Computed values

* monoclinic Ge1 Hf1 N4 Sn2 (#8), uniaxially strained by +2% along [010]: PBEsol energy relative to the unstrained cell 3.127 meV/atom, uniaxial stress, positive in tension 3.277 GPa
* orthorhombic Al1 In1 P1 Sb1 (#25), (001) biaxial strain, ε = -1%: LDA energy relative to the unstrained cell 1.499 meV/atom, mean in-plane stress, positive in tension -0.919 GPa
* cubic barium aluminum niobate (#225), uniaxially strained by +3% along [111]: MACE-MPA-0 (machine-learned potential) energy relative to the unstrained cell 9.949 meV/atom, uniaxial stress, positive in tension 7.959 GPa
* c-boron nitride, (110)-plane biaxial strain: +2.4%, cell clamped out of plane: GFN1-xTB (tight binding) energy relative to the unstrained cell 20.85 meV/atom, mean in-plane stress, positive in tension 22.46 GPa
* elemental silicon-III, (001) biaxial strain, ε = -0.8%: PET-MAD-S 1.6 (machine-learned potential) energy relative to the unstrained cell 1.379 meV/atom, mean in-plane stress, positive in tension -1.544 GPa
* orthorhombic Al2 As2 In1 N1 (#44), (100) biaxial strain, ε = -2.25%: r2SCAN energy relative to the unstrained cell 12.07 meV/atom, mean in-plane stress, positive in tension -4.415 GPa
* cubic aluminium nitride (#216), uniaxially strained by -2% along [110]: r2SCAN+rVV10 energy relative to the unstrained cell 4.619 meV/atom, uniaxial stress, positive in tension -7.220 GPa
* rhombohedral Ca3 S8 Sn1 Sr3 (#166), uniaxially strained by -3% along [11-20]: r2SCAN+D3(BJ)-ATM energy relative to the unstrained cell 5.639 meV/atom, uniaxial stress, positive in tension -2.334 GPa
* orthorhombic Mg2 S3 Te1 Zn2 (#38), uniaxially strained by -3.6% along [010]: r2SCAN+D3(BJ) energy relative to the unstrained cell 6.855 meV/atom, uniaxial stress, positive in tension -2.685 GPa
* In2AlN3 (I-4m2), -0.75% biaxial strain in the (001) plane: PET-OMat-S (machine-learned potential) energy relative to the unstrained cell 0.858 meV/atom, mean in-plane stress, positive in tension -1.320 GPa
* beta-HgS (F-43m), +0.5% uniaxial strain along [001]: SCAN energy relative to the unstrained cell 0.010 meV/atom, uniaxial stress, positive in tension 0.101 GPa
* rhombohedral Si3 Sn1 (#160), (0001)-plane biaxial strain: +1.6%, cell clamped out of plane: PBEsol energy relative to the unstrained cell 6.318 meV/atom, mean in-plane stress, positive in tension 2.737 GPa
* orthorhombic Ge1 O4 Si1 (#65), (010)-plane biaxial strain: +1.6%, cell clamped out of plane: vdW-DF2 energy relative to the unstrained cell 8.941 meV/atom, mean in-plane stress, positive in tension 9.719 GPa
* tetragonal Au1 C2 Rb1 (#123), uniaxially strained by -4.5% along [001]: PET-OMat-S+D3(BJ) (machine-learned potential) energy relative to the unstrained cell 70.79 meV/atom, uniaxial stress, positive in tension -21.08 GPa
* orthorhombic Cu1 Ni1 Ru1 Ta1 (#47), (001) biaxial strain, ε = -1.6%: PET-OMat-S (machine-learned potential) energy relative to the unstrained cell 8.851 meV/atom, mean in-plane stress, positive in tension -6.849 GPa
* rhombohedral Ga1 La4 Mg3 (#166), uniaxially strained by +3% along [1-100]: MACE-MPA-0 (machine-learned potential) energy relative to the unstrained cell 4.035 meV/atom, uniaxial stress, positive in tension 1.397 GPa